[DFT-HSE06] Na2ScSbS4 [P2/m], same cell size and shape as Na2ScSbSe4: computed smallest direct gap = 2.160 eV